DFT results

PET-OMAD-S (machine-learned potential) run on monoclinic Zr2TiRuN4 (space group P2_1/m, monoclinic) finished: E_f = -1.36 eV/atom